{"compound": "melt-quenched amorphous antimony-tellurium-selenium (21 at.% Sb, 19 at.% Te and 60 at.% Se)", "method": "r2SCAN+rVV10", "remark": "a learned potential made the glass", "density [g/cm^3]": 5.170, "elastic modulus [GPa]": 17.938, "mean bond length ⟨d⟩ [angstrom]": 2.621, "formation energy [eV/atom]": -0.043}
{"compound": "melt-quenched amorphous Ge₂₀Nb₉.₂Ti₂.₅O₆₈.₂", "method": "r2SCAN+rVV10", "remark": "a learned potential made the glass", "density [g/cm^3]": 3.802, "elastic modulus [GPa]": 51.457, "average cation coordination number": 4.539, "mean bond length ⟨d⟩ [angstrom]": 1.822, "formation energy [eV/atom]": -2.182}